Simulation summary

At the PBEsol level, SrIr2As2 [I4/mmm, tetragonal] shows a (ρλ)_ab of 18.41 10⁻¹⁶ Ω m², a ρ × λ parallel to the c axis of 11.32 10⁻¹⁶ Ω m² and a VRH Poisson's ratio of 0.382.
At the r²SCAN level, ZrNbC2 [R-3m, rhombohedral] shows a (ρλ)_ab of 11.31 10⁻¹⁶ Ω m² and a ρ × λ parallel to the c axis of 10.15 10⁻¹⁶ Ω m².
At the PBEsol level, Ti2Ge [I4/mmm, tetragonal] shows a (ρλ)_ab of 29.12 10⁻¹⁶ Ω m² and a ρ × λ parallel to the c axis of 14.39 10⁻¹⁶ Ω m².
According to r²SCAN, ScRuZn2 [I4/mmm, tetragonal] has a (ρλ)_ab of 11.76 10⁻¹⁶ Ω m² and a ρ × λ parallel to the c axis of 15.61 10⁻¹⁶ Ω m².